Computed values

At the rVV10 level, the neutral Se vacancy (V_Se) (site 2 of 3) in InGaSeTe [P3m1] (36-atom cell, from the pure elements) shows an E_form of 2.48 eV.
At the r2SCAN meta-GGA level, a (11-20) slab of Hg2Zn3Se2Te3 [R3m] (6.5 Å film) shows a surface energy of 0.28 J/m^2.